First-principles data

Compound; Space group; System; Method; Calculated VBM–CBM gap [eV]; measured
B3 AlAs; -; applied [001]–[110] shear of +3.6%; HSE; 1.93; unstrained AlAs (F-43m): band gap = 2.16 eV (approximate)
BaV₂O₆; C222, no. 21; -; vdW-DF2; 2.91; -